{"formula": "Ca2SiTe4", "sg": "Imma", "case": "Imma ordering, 62% unlike pairs", "xc": "r2SCAN-L", "DOS within ~0.4 eV of EF [states/eV per atom]": 0.299}
{"formula": "Pt4Ni3Sn", "sg": "I4/mmm", "case": "spins ferromagnetic", "xc": "HISS", "DOS within ~0.4 eV of EF [states/eV per atom]": 0.297, "spin polarization P close to the Fermi level [%]": -38.63, "maximum atom-resolved spin moment [μB]": 1.338}
{"formula": "La2Ni17", "sg": "R-3m", "case": "on the lattice of La2Fe17", "xc": "HSE12s", "DOS within ~0.4 eV of EF [states/eV per atom]": 0.287, "spin polarization P close to the Fermi level [%]": -25.86, "maximum atom-resolved spin moment [μB]": 1.066}
{"formula": "BiPTe", "sg": "Pnma", "xc": "GGA-PBEsol", "DOS within ~0.4 eV of EF [states/eV per atom]": 0.246, "modulus of rigidity (Hill average) [GPa]": 20.64, "E_Hill [GPa]": 52.53, "νH": 0.272, "polycrystalline longitudinal sound velocity [km/s]": 2.961, "polycrystalline shear wave velocity [km/s]": 1.656}
{"formula": "Al2PtSr", "sg": "P21/m", "xc": "optB88-vdW", "DOS within ~0.4 eV of EF [states/eV per atom]": 0.468}
{"formula": "Ti2NbCr3N6", "sg": "P3m1", "xc": "GGA-PBEsol", "DOS within ~0.4 eV of EF [states/eV per atom]": 0.515, "spin polarization P close to the Fermi level [%]": 25.40, "maximum atom-resolved spin moment [μB]": 2.277}
{"formula": "Cr5B3", "sg": "I4/mcm", "xc": "r2SCAN-L", "DOS within ~0.4 eV of EF [states/eV per atom]": 0.826}
{"formula": "ZnPdLa", "sg": "Pnma", "case": "+2% strain applied along the [001] axis", "xc": "r²SCAN", "DOS within ~0.4 eV of EF [states/eV per atom]": 0.611, "total energy per atom referenced to zero strain [meV atom⁻¹]": 0.571, "uniaxial stress (+ tensile, − compressive) [GPa]": 0.573}
{"formula": "CrAsSiO", "sg": "Pmmn", "case": "UUDD spin arrangement", "xc": "DFT-LDA", "DOS within ~0.4 eV of EF [states/eV per atom]": 0.326, "maximum atom-resolved spin moment [μB]": 2.791, "magnetic energy difference ΔE vs. the FM-start calculation [meV per Cr atom]": -59.02}
{"formula": "Ni9GeSb2", "sg": "P4/mmm", "case": "-2% uniaxial strain along [001]", "xc": "r²SCAN", "DOS within ~0.4 eV of EF [states/eV per atom]": 0.677, "total energy per atom referenced to zero strain [meV atom⁻¹]": 2.681, "uniaxial stress (+ tensile, − compressive) [GPa]": -3.457}
{"formula": "NbGa4O8", "sg": "C2/m", "xc": "N12", "DOS within ~0.4 eV of EF [states/eV per atom]": 0.149}
{"formula": "Al3NiY", "sg": "Pnma", "case": "+1.5% strain applied along the [010] axis", "xc": "r²SCAN", "DOS within ~0.4 eV of EF [states/eV per atom]": 0.419, "total energy per atom referenced to zero strain [meV atom⁻¹]": 2.089, "uniaxial stress (+ tensile, − compressive) [GPa]": 2.524}
{"formula": "W3Zr3C5", "sg": "Cm", "case": "(001) plane strained biaxially by -1%", "xc": "r²SCAN", "DOS within ~0.4 eV of EF [states/eV per atom]": 0.354, "total energy per atom referenced to zero strain [meV atom⁻¹]": 3.749, "mean biaxial stress (tension positive) [GPa]": -4.669}
{"formula": "NpSb2", "sg": "Cmce", "xc": "SCAN+rVV10", "DOS within ~0.4 eV of EF [states/eV per atom]": 2.358, "spin polarization P close to the Fermi level [%]": 87.87, "maximum atom-resolved spin moment [μB]": 3.851, "experiment": "ordered moment = 1.9 μB (LaSb2 type, for Np)"}
{"formula": "W2MoReSe8", "sg": "Imm2", "xc": "GFN1-xTB (tight binding)", "remark": "doubtful: it relaxed to a cell whose proportions differ from the given one's by over 8%", "DOS within ~0.4 eV of EF [states/eV per atom]": 0.247}
{"formula": "Sn2CrTe2F2", "sg": "P-4m2", "case": "+4.5% biaxial strain in the (001) plane, other dimensions held", "xc": "r²SCAN", "remark": "not the ground state", "DOS within ~0.4 eV of EF [states/eV per atom]": 0.498, "maximum atom-resolved spin moment [μB]": 3.886, "total energy per atom referenced to zero strain [meV atom⁻¹]": 30.58, "mean biaxial stress (tension positive) [GPa]": 4.194}